Simulation summary

Within optB88-vdW//rev-vdW-DF2, the surface reaction CH$_3$CH$_2$I* → CH$_3$CHI* + H* over Rh(111) at a Me-amd coverage of 2.5 per nm² (1.57 nm² cell, Me-amd: N,N'-dimethylacetamidinate) (remark: not checked against measurements) is found to have a ΔE of reaction with adsorbates at infinite separation of 0.67 eV.
Within optB88-vdW//rev-vdW-DF2, the reaction HCHO* → HCO* + H* on Ru(0001) precovered with 1.9 (MeCp) per nm² (1.59 nm² cell) (remark: not checked against measurements; an adsorbed state may be short-lived) is found to have a ΔE of reaction with adsorbates at infinite separation of -0.52 eV.
Within r²SCAN+rVV10//rev-vdW-DF2, the reaction SiH2I2* → SiH2I* + I* on Si-terminated CoSi2(111) precovered with 3.6 CO per nm² (1.12 nm² cell) (remark: not checked against measurements) is found to have a ΔE of reaction with adsorbates at infinite separation of -1.01 eV.
bromine transfer from SiBrI* to the Sc/Si-terminated ScSi(010) surface (c < a < b axis convention) to give SiI* and Br* was studied in RPBE//rev-vdW-DF2 (remark: not checked against measurements), where its ΔE of reaction with adsorbates at infinite separation equals -1.54 eV.
Within rev-vdW-DF2, the reaction AlH(CH$_3$)$_2$Cl* + NiCl* → AlH(CH$_3$)Cl* + Ni(CH$_3$)Cl* on the Al-terminated Ni$_2$Al$_3$(10$\bar{1}$1) surface (remark: this method puts whole depositions too far uphill) is found to have a ΔE of reaction with adsorbates at infinite separation of -0.20 eV.
the reaction HiPr-amd* → iPr-amd* + H* on Ni/Si-terminated NiSi(010) (axes b < a < c) (HiPr-amd: N,N'-diisopropylacetamidine, iPr-amd: N,N'-diisopropylacetamidinate) was studied in RPBE//rev-vdW-DF2 (remark: not checked against measurements; may include a sideways shift of the top layer, which this method favours), where its ΔE of reaction with adsorbates at infinite separation equals -0.47 eV.
Within rev-vdW-DF2, SiH$_3$CH$_3$* → SiH$_2$CH$_3$* + H* on Co/Si-terminated CoSi(100) with 3.4 preadsorbed CO per nm² (periodic surface cell of 1.17 square nanometres) (remark: not checked against measurements) is found to have a ΔE of reaction with adsorbates at infinite separation of -0.19 eV.
The etch step *OH + *OH → *O + H2O(g) (H2O forming from OH and a neighbouring OH; once the site has reacted with 2 HCl) on clean rutile GeO$_2$(110) surface (lateral cell size: 1.07 nm²) was studied in rev-vdW-DF2//r²SCAN+rVV10 (remark: not checked against measurements; sensitive to the slab's thickness; the initial surface may have a lower form), where its ΔE$_r$ (final state: separated products) equals 2.95 eV and its ΔE$_r$ with products still adsorbed equals 1.28 eV.
Within optB88-vdW//rev-vdW-DF2, the elementary step COH* → CO* + H* on D0₂₃-type ZrAl$_3$(110) with Al termination (remark: not checked against measurements) is found to have a ΔE of reaction with adsorbates at infinite separation of -0.94 eV.
Within r²SCAN+rVV10//rev-vdW-DF2, the decomposition step of surface-bound cyclic C(CH$_2$)CCCHCH(O) to cyclic C(CH)CCCHCH(O) plus adsorbed H on Ir(100) (remark: not checked against measurements) is found to have a ΔE of reaction with adsorbates at infinite separation of 0.14 eV.
Within r²SCAN+rVV10//rev-vdW-DF2, CH$_3$NH$_2$(ads) → CH$_2$NH$_2$(ads) + H(ads) on RuAl(110) with mixed Al/Ru termination (remark: not checked against measurements; the slab's lower magnetic state isn't used) is found to have a ΔE of reaction with adsorbates at infinite separation of -0.27 eV.
The reaction In (adatom) + Si (top layer) → In (top layer) + Si (adatom) (an adatom's exchange into the top layer) on clean Si(001)-(2×1) (2.36 nm² simulation cell) was studied in RPBE//r²SCAN+rVV10 (remark: not checked against measurements; its electronic state is in doubt), where its E$_{rxn}$ equals 1.13 eV.
Within RPBE//rev-vdW-DF2, Si(CH3)2(a) → SiCH3(a) + CH3(a) on the platinum (111) surface (remark: not checked against measurements) is found to have a ΔE of reaction with adsorbates at infinite separation of -0.40 eV.
Within RPBE//r²SCAN+rVV10, the reaction O-H* + O-Ga(OH)2* → (O)2Ga(OH)* + H2O (condensation; following O-H* + GaMe3 → O-GaMe2* + CH4 and then O-GaMe2* + H2O → O-GaMe(OH)* + CH4 and then O-GaMe(OH)* + H2O → O-Ga(OH)2* + CH4; the grafted Ga is bonded to one O and one OH of the surface) on β-phase Ga$_2$O$_3$(010) surface after hydroxylation, with areal densities of 5.8 nm⁻² for terminal OH and 5.8 nm⁻² for bridging OH (1.37 nm² simulation cell) (remark: not checked against measurements) is found to have an overall reaction energy to separated products, best site found of 0.51 eV.
Within RPBE//rev-vdW-DF2, the elementary step cyclo[CH(SiCl$_2$)CHCHCHCH]* → cyclo[CH(SiCl)CHCHCHCH]* + Cl* on C54-type TiSi$_2$(131) with mixed Si/Ti termination (lattice setting a < b < c) (remark: not checked against measurements) is found to have a ΔE of reaction with adsorbates at infinite separation of -0.49 eV.
the reaction vtms* → Si(CH3)3* + CH2CH* on Al/Cu-terminated θ-CuAl2(101) (vtms: vinyltrimethylsilane, SiC5H12) was studied in RPBE//rev-vdW-DF2 (remark: not checked against measurements), where its ΔE of reaction with adsorbates at infinite separation equals 0.03 eV.
Within RPBE//rev-vdW-DF2, the decomposition of HCOOH* to HCOO* + H* over Mo(321) in the presence of coadsorbed cyclopentadienyl (Cp) at 2.4 nm⁻² (periodic surface cell of 1.67 square nanometres) (remark: not checked against measurements; the layer has a lower arrangement that the search missed) is found to have a ΔE of reaction with adsorbates at infinite separation of -1.37 eV.
The reaction Ge2H5* → GeH2* + GeH3* (decomposition of an adsorbed fragment; the group's GeH3 moves to a surface Si atom that is two bonds from its site, and its Ge atom bonds to a surface Si atom that is three or more bonds from its site) at the two atoms of one dimer (Si-Ge2H5 and Si-H) on otherwise clean Si(001)-(2×1) surface (2.36 nm² simulation cell) was studied in HSE06-D3(BJ)//r²SCAN+rVV10 (remark: not checked against measurements; other bonds change too; the reference surface relaxed to a lower form; the surface rearranged as it relaxed), where its E$_{rxn}$ equals -0.16 eV.
AlH$_3$(ads) → AlH$_2$(ads) + H(ads) on Al-terminated NiAl(100) was studied in optB88-vdW//rev-vdW-DF2 (remark: this method puts whole depositions too far uphill), where its ΔE of reaction with adsorbates at infinite separation equals -0.06 eV.
the reaction cyclo[C(CH)CHCHCHCH]* → cyclo[CCHCHCHCH]* + CH* on Si-terminated HfSi(210) (axes b < c < a) was studied in RPBE//rev-vdW-DF2 (remark: not checked against measurements), where its ΔE of reaction with adsorbates at infinite separation equals -0.24 eV.
Within PBE0-D3(BJ) on r²SCAN+rVV10 geometries, the reaction Si-O + HCl → Si-Cl + H-O of one molecule with one Si-O bond in SiO$_2$ glass of ordinary density modelled by the bond-switching method (attack on Si bonded to 4 O, cleaving one 1.63 Å bond to O that bridges 2 Si at 130°, site chosen for low product energy) (remark: the same calculation in r2SCAN+rVV10 missed its lab check on reaction energies; the glass is a bond-switching model) is found to have a product-state energy with the free molecule plus empty glass as the zero of energy (negative = more stable) of -0.20 eV.
Within rev-vdW-DF2 on r²SCAN+rVV10 geometries, the reaction Si-O + HF → Si-F + H-O of one molecule with one Si-O bond in Y$_2$Si$_2$O$_7$ in the amorphous state (minimum from a search over such bonds) (remark: the same calculation in r2SCAN+rVV10 missed its lab check on reaction energies; a learned potential made the glass; the search is unsure in glasses with a metal) is found to have a product-state energy with the free molecule plus empty glass as the zero of energy (negative = more stable) of -1.20 eV.
The reaction Hf-O + HCl → Hf-Cl + H-O of one molecule with one Hf-O bond in amorphous Hf2Si2O5N2 (at one 1.96 Å bond picked for a low product, with the attacked Hf bonded to 6 O, and the leaving O to 2 Hf at an angle of 147° to the bond) was studied in rev-vdW-DF2 on r²SCAN+rVV10 geometries (remark: the same calculation in r2SCAN+rVV10 missed its lab check on reaction energies; a learned potential made the glass; other bonds change too; the search is unsure in glasses with a metal; the molecule splits at another bond first; the attacked bond doesn't fully break), where its product-state energy with the free molecule plus empty glass as the zero of energy (negative = more stable) equals -1.68 eV.
Within RPBE//r²SCAN+rVV10, the reaction C2H5* + H* → C2H6(g) (recombinative desorption) at two bonded surface atoms (Ga-C2H5 and As-H) on otherwise clean GaAs(110) (1.35 nm² cell) (remark: not checked against measurements) is found to have a reaction energy including product desorption of -0.77 eV, an energy of reaction to the adsorbed products (desorption not included) of -0.58 eV and an E$_{des}$ of the gaseous product of -0.19 eV.
Within RPBE//r²SCAN+rVV10, the reaction O-Ti(NMe2)3* → O-TiH(NMe2)2* + MeN=CH2 (β-hydride elimination; following O-H* + Ti(NMe2)4 → O-Ti(NMe2)3* + HNMe2; the grafted Ti is bonded to one O of the surface) on hydroxylated (001) surface of anatase TiO$_2$, bearing 4.7 terminal OH groups per square nanometre (1.28 nm² simulation cell) (remark: not checked against measurements; the starting surface has a lower form) is found to have a reaction energy including product desorption of 1.89 eV, an overall reaction energy to separated products, best site found of 1.63 eV, an energy of reaction to the adsorbed products (desorption not included) of 1.89 eV and an E$_{des}$ of the gaseous product of 0.00 eV.
Within optB88-vdW//rev-vdW-DF2, the dissociation of adsorbed SiH$_3$Cl into adsorbed SiH$_3$ and adsorbed Cl on the Si-terminated (111) surface of NiSi$_2$ precovered with 9.5 Cl per nm² (periodic surface cell of 1.15 square nanometres) (remark: not checked against measurements; the surface itself rearranges; the layer rearranges into a higher form than its reference, and a lower one may exist) is found to have a ΔE of reaction with adsorbates at infinite separation of 1.21 eV.
Within r²SCAN+rVV10, the etch step (*N)2(*NH)SiF + H2O(g) → (*N)2SiF(OH)···*NH2 (H2O adding across the Si-N back bond (to *NH)) on amorphous Si3N4 with 4.3 NH2 and 4.3 NH per nm² (at the Si that starts bonded to F at 1.61, N at 1.70, N at 1.78 and N at 1.82 Å, 1.16 nm² cell) (remark: not checked against measurements; its edge-sharing tetrahedra may be unusually reactive; one patch of a glass that a learned potential made; one site of one small amorphous model; other bonds change too; the surface is metastable, as it has a lower form) is found to have a reaction energy from separated reactants to product of -2.52 eV.
The reaction Si-CH3 + CH3OH → Si-OCH3 + CH4 of one molecule with one Si-CH3 bond in organosilicate glass (SiCOH) with one methyl group to each Si (modelled as Si22C22O33H66) (at one 1.84 Å bond picked for a low transition state, with the attacked Si bonded to 3 O and 1 C, and the leaving C to 3 H and 1 Si at angles of 111°, 111° and 112° to the bond) was studied in r²SCAN+rVV10 (remark: this method missed its lab check on reaction energies; the glass is a bond-switching model), where its energy of reaction (referenced to the free gas and pristine glass, with the byproduct desorbed to the gas phase, negative when favorable) equals -1.23 eV.
the reaction cyclo[CCCCHCH]* → CCHCHCC* on Si/Ti-terminated Ti5Si3(0001) was studied in RPBE//rev-vdW-DF2 (remark: not checked against measurements; the program warned about an electronic state), where its ΔE of reaction with adsorbates at infinite separation equals 0.93 eV.
Within optB88-vdW//rev-vdW-DF2, the dissociation of adsorbed SiI$_2$OH into adsorbed SiI$_2$ and OH on Si-terminated hexagonal MoSi$_2$(10$\bar{1}$1) (remark: not checked against measurements; the surface itself rearranges) is found to have a ΔE of reaction with adsorbates at infinite separation of -0.36 eV.
cyclo[CH(SiCl)CHCHCHCH](ads) → cyclo[CH(Si)CHCHCHCH](ads) + Cl(ads) over Si-terminated Mo$_5$Si$_3$ (110) was studied in rev-vdW-DF2 (remark: not checked against measurements), where its ΔE of reaction with adsorbates at infinite separation equals -0.28 eV.
Within rev-vdW-DF2//r²SCAN+rVV10, the reaction F* + SiF3* → SiF4 (ligand's removal by a reducing agent's fragment; following SiF4 → SiF3* + F*; the grafted Si is bonded to one Co of the surface) on bare Co(0001) (0.84 nm² cell) (remark: not checked against measurements) is found to have a reaction energy including product desorption of -0.05 eV and an energy of reaction to the adsorbed products (desorption not included) of 0.54 eV.